DFT results

According to DFT (r2SCAN), monoclinic Na2LiLu3S6 (C2/m) has a mean electronic relative permittivity of 4.987 and a long-wavelength refractive index (mean over directions) of 2.233.
At the DFT (r2SCAN) level, monoclinic ordered Cu5Sn0.5Ge0.5 (C2/m) (6 GPa) shows a lowest optical phonon at the zone centre (negative if imaginary) of 67.91 cm⁻¹.
According to r²SCAN+D3(BJ)-ATM, monoclinic Na2HgSiS3Te (Cm) has a calculated band gap of 1.18 eV.
At the DFT (LDA) level, trigonal SnGeSi4 (P3m1) shows a volume of 22.1 Å³ per atom.
At the rSCAN level, orthorhombic HfB (Cmcm) shows a calculated band gap of 0.00 eV. Experiment gives HfB (cubic, Fm-3m) a band gap of 0 eV (a metal, no gap).
According to r²SCAN+D4, orthorhombic Cs2CaI3Cl (Immm) has a volume of 45.8 Å³ per atom.
At the hybrid DFT (HSE06) level, monoclinic Fr3Cs2HBr4 (C2/m) (remark: doubtful: it includes the strain energy of another functional's geometry) shows an energy of mixing from Fr5HBr4 and Cs5HBr4 in the I4/m structure of 0.716 meV/atom.
At the DFT-PBEsol level, tetragonal Ag2CdSiTe4 (I-42m) shows a volume of 30.5 Å³ per atom.
According to SevenNet-l3i5 (machine-learned potential), CoPtSi2 (Pmn21) (remark: without LO-TO splitting) has a top optical phonon of 395 cm⁻¹.
According to DFT (r2SCAN), monoclinic RbPBr6 (C2/m) has a lowest optical phonon at the zone centre (negative if imaginary) of 22.82 cm⁻¹.
At the DFT (r2SCAN) level, orthorhombic SrCu2O3 (Pmmn) shows a volume of 13.2 Å³ per atom.
At the DD-PBE0 level, cubic Fr2PdH6 (Fm-3m) (3 GPa) shows a calculated smallest direct gap of 5.442 eV.